formula, space group, case, method, remark, result
single Cu adatom on the Mo_0.75Ti_0.25 top layer of Mo(110), -, -, transition-state theory on PBEsol with r2SCAN+rVV10's prefactor, not checked against measurements; the added element's arrangement is assumed, "surface-diffusion hop rate per path, lowest-barrier direction, 25 °C 110000 s⁻¹; surface-diffusion hop rate per path, lowest-barrier direction, 100 °C 3.1e+06 s⁻¹; surface-diffusion hop rate per path, lowest-barrier direction, 250 °C 1.4e+08 s⁻¹; surface-diffusion hop rate per path, lowest-barrier direction, 400 °C 1.2e+09 s⁻¹"
"amorphous multicomponent oxide with In, Ga and Zn cations in a mole ratio of 3:1:1", -, "O atom (bonded to 2 In and 2 Zn; 3.15 Å from the defect) at interstitial H (charge -1; as H on metal; nearest metals Zn at 1.6 Å, Zn at 1.7 Å, In at 2.6 Å, In at 2.7 Å and In at 3.5 Å)", r2SCAN, "such values missed their lab check; a learned potential made the glass; usually not the lowest form at this charge; includes a lasting rearrangement of the glass; the sign means little, as η is near 1", NQCC C_Q for ¹⁷O 2.11 MHz; ηQ 0.93
the aqueous cleavage of the Al-O bond of Al(OH)2(H2O)-OSi(OH)3 (a cluster model of a silicate of Al) by HO2⁻ (keeping its O-O bond), -, "3 further explicit waters, etchant at 1 mol/L, a path on which the metal first binds the new group", ωB97M-V/SMD//B3LYP-D4, "this method missed its lab check; the metal has fewer neighbors than in many solids, so may react far more easily than its film; the metal may hold too few waters; ωB97M-V's barriers on metals are below measured ones; forms with a further bridge, which can be much lower, were left out", ΔG‡ component at 25 °C from the electronic energy in vacuum 90.2 kJ mol⁻¹; implicit solvation term in ΔG‡ (25 °C) -12.1 kJ mol⁻¹; ZPE part of the Gibbs barrier (25 °C) -11.8 kJ mol⁻¹; thermal enthalpy term in the activation free energy at 25 °C -3.8 kJ mol⁻¹; contribution of the entropy of activation to ΔG‡ at 25 °C (−TΔS‡) 8.0 kJ mol⁻¹
reaction IrO(EtCp)* → Ir(EtCp)* + O* on Ir(111), -, -, RPBE//rev-vdW-DF2, this method puts whole depositions too far uphill, "reaction energy relative to isolated adsorbed species, without coadsorbate interactions -0.71 eV"
homogeneous gas reaction in which WOF4 and SiH2Cl2 swap ligands to yield WOClF3 and SiH2ClF, -, -, ωB97M-V//ωB97X-D3(BJ), -, Eckart tunnelling factor κ at 100 °C for the highest TS 1; Eckart tunnelling factor κ at 200 °C for the highest TS 1; Eckart tunnelling factor κ at 300 °C for the highest TS 1; Eckart tunnelling factor κ at 400 °C for the highest TS 1
amorphous Al2O3 with 7.2 OH per nm², -, "reaction O-H* + MoOCl4 → O-MoOCl3* + HCl at a full inhibitor layer of acetylacetone (enol) (bound by Hacac + OH* → C5H7O2* + H2O; 3.6 per nm²), 1.11 nm² cell", r2SCAN+rVV10, "not checked against measurements; a product has no bond to the surface, and might desorb; one patch of a glass that a learned potential made; the slab has a lower form", energy change of reaction from isolated reactants to adsorbed products 1.00 eV; ΔE_rxn (separated reactants → separated products) 0.09 eV
Cl-passivated Si(111) (one Cl per top Si atom) in which 7.8 Cl/nm² have been swapped for F, -, "removal of one surface atom as SiF(g), 1.15 nm² supercell", RPBE//r2SCAN+rVV10, not checked against measurements; an upper bound, "lowest-energy removal cost among the sites examined, any ligands taken off the surface 4.97 eV"
Si2N2O glass, -, "reaction Si-O + HBr → Si-Br + H-O of one molecule with one Si-O bond, representative scissile bond of 1.6 Å, attacked Si center bearing 3 O and 1 N, departing O 2-fold coordinated by Si with a bond angle of 145°", r2SCAN+rVV10, this method missed its lab check on reaction energies; a learned potential made the glass; other bonds change too; the attacked bond doesn't fully break, E(product) − E(empty glass) − E(free molecule) 2.34 eV
bare Ru(0001), -, "surface Ru atom (bonded to H and 9 Ru; level with the adsorbate-free surface's top heavy atom; one of 2 alike) beside reacted HCOOH (split into CHO2 (on Ru) and H (on Ru)), coverage 0.99 per nm²", r2SCAN+rVV10, other products may be lower, Ru–H bond length 1.93 angstrom; length of the shortest ruthenium–ruthenium bond 2.56 angstrom; longest Ru–Ru bond length 2.78 angstrom
α-quartz SiO2, P3221, "C on O's site next to Sn on Si's site, charge -1, C1 symmetry, local vibrational mode: the only one, mainly a stretch of Si-C, in a phonon gap", r2SCAN, "its lab check passed, but had no case like this", Δω_harm (¹²C→¹³C at defect C) -24.7 cm^-1; ²⁸Si→³⁰Si isotope shift of the harmonic frequency for one Si atom 1.78 Å from the defect's C -7.3 cm^-1
monoclinic HfO2, -, interstitial C atom, r2SCAN with HSE06 band edges, a lower state may be missing; an unsure finite-size correction; the host's gap may be too narrow, charge-state transition level (+2/+4) referenced to the VBM 1.98 eV; charge-state transition level (+2/+4) under the CBM 3.71 eV
InGaZnO4, "P2/m, No. 10", "interstitial F atom, Ga and Zn ordered in rows, charge -1, atom: F with 1 Ga at 1.96 Å, 2 Zn at 2.02 Å and 6 O at 2.35 to 2.43 Å, part of the defect", r2SCAN, -, ground-state q_Bader(F) -0.80 e
a-HfO2 and a-SiO2 between two TiN(001) electrodes (+1.7 O/nm²), -, O atom (bonded to 2 Hf at 1.91 to 1.97 Å with an angle of 135°; 4.7 Å into the amorphous HfO2 from the electrode's outer plane) in a stack, LAK ΔSCF on r2SCAN geometries, atoms' shifts narrowly missed their lab check; one small model of the interface; the shift's zero is unsure by a few tenths of an eV, "O 1s BE shift (reference: mean peak position in amorphous HfO2, 3–5.5 Å from the metal) -0.41 eV"
unsupported 8-cation-layer Hf0.5Zr0.5O2 (011) slab cleaved from the monoclinic P21/c phase, -, "alternating Hf/Zr planes, under +1.5% in-plane biaxial strain, no adsorbates", r2SCAN+rVV10, not checked against measurements, interlayer spacing between cation layers 7 and 8 (numbered from the surface with the higher vacuum level) 1.200 angstrom
Si–H oxidation in SiH(SiH3)2–H (Si model cluster) by HO2⁻(aq), -, "stepwise oxidation mechanism, 3 additional explicit waters, etchant concentration 1 mol/L", PBE0-D3(BJ)/SMD//B3LYP-D4, this method missed its lab check; the change with temperature is unreliable, common logarithm of the transition-state theory (TST) rate per bond per second in 1 molar etchant at 80 °C 1.3
Al_Zr at the 180° domain wall on (100) in polar orthorhombic ZrO2 (space group Pca2_1), -, "with the tetragonal pattern reversed and the polar layers in register, charge -1, defect at (0, 0, 0) of the non-polar parent's cell, one defect per 51 Å² of wall, wall moving with oxygen crossing the cation plane", HSE06 on r2SCAN+rVV10 geometries, not checked against measurements, pristine-wall migration barrier for the same area of wall 0.079 eV